Crystal, Symmetry, Case, Method, Average nearest-neighbor distance [Å], Shortest Cr–neighbor distance in the first coordination shell [Å], Longest Cr–X distance (X = first-shell neighbor) [Å]
Cr2Ta2C3, C2/m, "+3% biaxial strain in the (010) plane, other dimensions held", r2SCAN, 2.052, 1.984, 2.025